{"compound": "GaNiPdSc", "space_group": "#216", "system": "(110) facet, 8.7 Å thick film", "method": "HSE06", "calculated band gap [eV]": 0.0}
{"compound": "AlGa2InO6", "space_group": "#148", "system": "(11-20) facet, 7.8 Å thick film", "method": "HSE06", "calculated band gap [eV]": 3.8}
{"compound": "Ti2SrBaO6", "space_group": "#225", "method": "LDA", "calculated band gap [eV]": 1.8, "measured": "Ba0.5Sr0.5TiO3 (alloy, Pm-3m): optical gap = 3.96 eV (film)"}
{"compound": "MoTaN", "space_group": "#160", "system": "(11-20) facet, 7.4 Å thick film", "method": "GGA-PBEsol", "calculated band gap [eV]": 0.0}